Crystal & System & Functional & Remark & Cluster binding energy per atom vs. separated adatoms on the surface (positive = bound) [eV] & Cluster binding energy per atom with respect to atoms in vacuum (> 0 if bound) [eV] & Binding energy relative to separate adsorbed clusters of 4 and 2 atoms (positive if bound) [eV] \\
\hline
6-atom indium cluster supported on monolayer HfS$_{2}$ in the 1T phase & most stable structure located, not reacted with the substrate & HSE06+D3(BJ)//r2SCAN+rVV10 & the same calculation in r2SCAN+rVV10 missed its lab check; a larger cell may hold a lower, longer shape; the program warned about an electronic state & -0.18 & 2.10 & -0.23 \\